Calculated properties

| crystal | space group | theory | remark | energy relative to the composition-weighted average of Cu2HgSnS2Se2 and Ag2HgSnS2Se2 in their P1 forms [meV per atom] |
|---|---|---|---|---|
| CuAgHgSnS2Se2 | P1 | HSE | doubtful: it includes the strain energy of another functional's geometry | 7.072 |